DFT results

Task: estimate the PBEsol result for MoNb2TaC4 in Pmmm (remark: without LO-TO splitting).
Answer: ω_max(Γ) 665 cm-1

Task: estimate the LDA result for antiperovskite Sr3SnO ((001) in-plane biaxial strain of +2.4%).
Answer: minimum optical phonon frequency ω_min at the Γ point (imaginary modes negative) 75.79 cm-1

Q: What does AM05 give for orthorhombic CaMgRh2C2 in Fmmm?
A: The volume per atom is 14.7 A^3/atom.

Q: What does HSE06 give for rhombohedral Mg4ZnSe2Te3 in R3m?
A: The m_e* is 0.20 m0.

Task: estimate the PBEsol result for monoclinic Ca2AlF8 in C2/m.
Answer: formation energy from the elements -3.39 eV per atom

Task: estimate the r2SCAN+SOC result for orthorhombic NbInGa in Cmcm.
Answer: volume per atom 18.4 A^3/atom

Q: What does LDA give for tetragonal AgHg2GaSe4 in I-42m (remark: without LO-TO splitting)?
A: The ω_max(Γ) is 244 cm-1.

Q: What does HSE06 give for tetragonal Ta3ZrW2 in P4/mmm (in the unit cell of Ta3NbW2) (remark: without LO-TO splitting)?
A: The ω_max(Γ) is 206 cm-1.

Q: What does HSE06 give for Nb4MoAl in P4/mmm?
A: The minimum optical phonon frequency ω_min at the Γ point (imaginary modes negative) is 96.11 cm-1.

Task: estimate the PBEsol result for hexagonal Pd2InAl in P63/mmc.
Answer: formation energy from the elements -0.67 eV per atom

Q: What does HSE06 give for ZnPb2HgS4 in P-42m (on the lattice of ZnCd2HgS4) (remark: without LO-TO splitting)?
A: The ω_max(Γ) is 365 cm-1.

Task: estimate the r²SCAN result for monoclinic TaRh in P2/m.
Answer: formation energy from the elements -0.48 eV per atom

Q: What does HSE06 give for Fr2RbH3 in I4/mmm (-3% biaxial strain in the (100) plane)?
A: The theoretical electronic band gap is 3.01 eV.

Task: estimate the rSCAN result for Zr2Sn2PtS10 in P-3m1 (at 1 GPa).
Answer: theoretical electronic band gap 0.77 eV

Q: What does HSE06 give for orthorhombic CuAl5 in Pmmm?
A: The formation energy from the elements is -0.03 eV per atom.

Q: What does HSE06 give for monoclinic MoSSe in P21/m (in the unit cell of SnSSe)?
A: The magnetic moment per atom is 0.67 Bohr magnetons per atom.